First-principles data

Task: estimate the transition-state theory on ωB97M-V//r2SCAN+rVV10 result for the reaction O-H* + HfCl4 → O-HfCl3* + HCl at a full inhibitor layer of butyltrihydroxysilane (bound by Si(nBu)(OH)3 + H* → SiC4H11O2* + H2O; 2.8 per nm²) on amorphous SiO2 with 4.1 OH/nm² (1.45 nm² cell, gas at 10 Pa) (remark: not checked against measurements; one patch of a glass that a learned potential made; the slab has a lower form; with estimated vibrations).
Answer: log10 of the site-normalized net reaction rate in s⁻¹ at 150 °C, with competing channels neglected -3.9, log10 of the site-normalized net reaction rate in s⁻¹ at 250 °C, with competing channels neglected -0.7 and log10 of the site-normalized net reaction rate in s⁻¹ at 350 °C, with competing channels neglected 1.4